Simulation summary

compound; space group; case; functional; C_Q(¹¹⁵In) [MHz]; spin density integrated over the atom's Voronoi cell [electrons]
bixbyite indium(III) oxide; Ia3̄; N_O-Ga_In, charge +2, spin 1/2, on the In site with 6 O at a mean 2.19 Å, about C1 symmetry, nucleus: In with 6 O at 2.13 to 2.34 Å, 3.32 Å from the atom with the most spin; PBEsol on HSE06 geometries; 186; 0.013